Hf2TaIr5 (Pbam) by BEEF-vdW (remark: doubtful: it includes the strain energy of another functional's geometry) -> alloy formation enthalpy from the Pbam parent compounds Hf3Ir5 and Ta3Ir5 -23.42 meV/atom